First-principles data

At the r2SCAN on HSE06 geometries level, B on Mg's site next to Na on Mg's site in MgO in Fm-3m (charge -1, spin 1/2, about Cs symmetry, nucleus: O with 1 B at 1.52 Å, 4 Mg at 2.08 to 2.44 Å and 1 Na at 2.19 Å, 1.52 Å from the atom with the most spin, mean of 2 alike) shows a quadrupolar coupling constant χ of oxygen-17 of -4.85 MHz and a Voronoi spin population of the atom of 0.041 electrons.
At the r2SCAN on HSE06 geometries level, the Sn_Ga-V_Ga complex in beta-gallia (charge 0, spin 1, on the Ga site with 4 O at a mean 1.84 Å and the Ga site with 4 O at a mean 1.84 Å, about C2h symmetry, nucleus: O with 2 Ga at 1.98 Å, with the most spin, mean of 2 alike) shows a quadrupolar coupling constant χ of oxygen-17 of -14.1 MHz and a Voronoi spin population of the atom of 0.903 electrons.